Simulation summary

compound	case	method	remark	result
dissociation of SiF3I* into SiF3* and I* on Si-terminated hexagonal MoSi2(10-11)	-	harmonic transition-state theory on optB88-vdW//rev-vdW-DF2	the same calculation in rev-vdW-DF2 missed its lab check on barriers	log10 of the forward rate coefficient in s⁻¹ at 200 °C 7.8; log10 of the forward rate coefficient in s⁻¹ at 300 °C 8.6; log10 of the forward rate coefficient in s⁻¹ at 400 °C 9.1; log10 of the reactive sticking probability at 300 °C -4.1
reaction Si(CH3)2(N(CH3)2)* → N(CH3)2* + Si(CH3)2* on W(110)	-	harmonic transition-state theory on optB88-vdW//rev-vdW-DF2	the same calculation in rev-vdW-DF2 missed its lab check on barriers	log10 of the forward rate coefficient in s⁻¹ at 200 °C 6.7; log10 of the forward rate coefficient in s⁻¹ at 300 °C 7.9; log10 of the forward rate coefficient in s⁻¹ at 400 °C 8.8; log10 of the backward rate constant in site⁻¹ s⁻¹ at 300 °C and unit coverages 5.9
the reaction CH3C(O)NCH* → CH3C(O)NC* + H* on Ru(10-15)	-	harmonic transition-state theory on rev-vdW-DF2	this method missed its lab check on barriers	log10 of the forward rate coefficient in s⁻¹ at 200 °C 10.1; log10 of the forward rate coefficient in s⁻¹ at 300 °C 10.7; log10 of the forward rate coefficient in s⁻¹ at 400 °C 11.1; log10 of the backward rate constant in site⁻¹ s⁻¹ at 300 °C and unit coverages 5.5
the reaction WF* + H* → W* + HF* on Si-terminated tetragonal WSi2(112)	-	harmonic transition-state theory on r2SCAN+rVV10//rev-vdW-DF2	the same calculation in rev-vdW-DF2 missed its lab check on barriers; a much lower path may exist	log10 of the forward rate coefficient in s⁻¹ per surface site at 200 °C, for unit coverages of the reactants -22.4; log10 of the forward rate coefficient in s⁻¹ per surface site at 300 °C, for unit coverages of the reactants -16.2; log10 of the forward rate coefficient in s⁻¹ per surface site at 400 °C, for unit coverages of the reactants -11.9; log10 of the backward rate constant in site⁻¹ s⁻¹ at 300 °C and unit coverages 7.6
dissociation of SiCl3N(C(CH3)(NCH3))(CH3)* into Me-amd* and SiCl3* on Co/Si-terminated CoSi(100)	Me-amd: N,N'-dimethylacetamidinate	harmonic transition-state theory on rev-vdW-DF2	this method missed its lab check on barriers; a lower, chelated state may have been missed; DFT didn't follow the whole path	log10 of the forward rate coefficient in s⁻¹ at 200 °C 10.1; log10 of the forward rate coefficient in s⁻¹ at 300 °C 10.4; log10 of the forward rate coefficient in s⁻¹ at 400 °C 10.7
bond-breaking step that turns adsorbed Al(CH2CHCH2)Cl into adsorbed Al(CH2CHCH2) plus chlorine adatom on Al/Ni-terminated NiAl(110)	-	harmonic transition-state theory on RPBE//rev-vdW-DF2	-	log10 of the forward rate coefficient in s⁻¹ at 200 °C 5.8; log10 of the forward rate coefficient in s⁻¹ at 300 °C 7.1; log10 of the forward rate coefficient in s⁻¹ at 400 °C 8.0; log10 of the backward rate constant in site⁻¹ s⁻¹ at 300 °C and unit coverages 11.4
H-transfer step from adsorbed CHCHCHCHCHO to the Co(0001) surface, CHCHCHCHCHO* → CHCHCHCHCO* + H*	-	harmonic transition-state theory on optB88-vdW//rev-vdW-DF2	the same calculation in rev-vdW-DF2 missed its lab check on barriers	log10 of the forward rate coefficient in s⁻¹ at 200 °C 10.7; log10 of the forward rate coefficient in s⁻¹ at 300 °C 11.1; log10 of the forward rate coefficient in s⁻¹ at 400 °C 11.4; log10 of the backward rate constant in site⁻¹ s⁻¹ at 300 °C and unit coverages 9.1
the reaction Al(CH3)3I* + TaI4* → Al(CH3)2I* + Ta(CH3)I4* on Al-terminated Al3Ta(110)	-	harmonic transition-state theory on rev-vdW-DF2	this method missed its lab check on barriers; only an estimate, as no saddle converged; further bonds break past the saddle	log10 of the forward rate coefficient in s⁻¹ per surface site at 200 °C, for unit coverages of the reactants -1.8; log10 of the forward rate coefficient in s⁻¹ per surface site at 300 °C, for unit coverages of the reactants 0.5; log10 of the forward rate coefficient in s⁻¹ per surface site at 400 °C, for unit coverages of the reactants 2.2; log10 of the backward rate constant in site⁻¹ s⁻¹ at 300 °C and unit coverages 6.0
elementary step MoO2Br2* + Si* ⟶ MoO2Br* + SiBr* on Si-precovered Mo(110) at 10.7 Si per nm²	supercell area of 1.12 nm²	harmonic transition-state theory on r2SCAN+rVV10//rev-vdW-DF2	the same calculation in rev-vdW-DF2 missed its lab check on clean surfaces' barriers; an adsorbed state may be short-lived; the surface itself rearranges; only an estimate, as no saddle converged; may be too fast, as any rise to the separated fragments isn't counted	log10 of the forward rate coefficient in s⁻¹ per surface site at 200 °C, for unit coverages of the reactants 6.9; log10 of the forward rate coefficient in s⁻¹ per surface site at 300 °C, for unit coverages of the reactants 7.7; log10 of the forward rate coefficient in s⁻¹ per surface site at 400 °C, for unit coverages of the reactants 8.3
CH3CC(a) → CH3C(a) + C(a) on the rhodium (111) surface	-	harmonic transition-state theory on r2SCAN+rVV10//rev-vdW-DF2	the same calculation in rev-vdW-DF2 missed its lab check on barriers; the slab's lower magnetic state isn't used	log10 of the forward rate coefficient in s⁻¹ at 200 °C 5.6; log10 of the forward rate coefficient in s⁻¹ at 300 °C 6.8; log10 of the forward rate coefficient in s⁻¹ at 400 °C 7.7; log10 of the backward rate constant in site⁻¹ s⁻¹ at 300 °C and unit coverages 0.8
elementary step CH2NC* → CH2* + CN* on NiSi(111) with mixed Ni/Si termination	-	harmonic transition-state theory on RPBE//rev-vdW-DF2	the surface itself rearranges	log10 of the forward rate coefficient in s⁻¹ at 200 °C -1.5; log10 of the forward rate coefficient in s⁻¹ at 300 °C 1.2; log10 of the forward rate coefficient in s⁻¹ at 400 °C 3.1; log10 of the backward rate constant in site⁻¹ s⁻¹ at 300 °C and unit coverages -5.6
dissociation of SiH3OC(CH3)(CHC(CH3)(O))* into acac* and SiH3* on Si-terminated CoSi2(111)	acac: acetylacetonate	harmonic transition-state theory on r2SCAN+rVV10//rev-vdW-DF2	the same calculation in rev-vdW-DF2 missed its lab check on barriers; a lower, chelated state may have been missed	log10 of the forward rate coefficient in s⁻¹ at 200 °C 4.8; log10 of the forward rate coefficient in s⁻¹ at 300 °C 6.4; log10 of the forward rate coefficient in s⁻¹ at 400 °C 7.6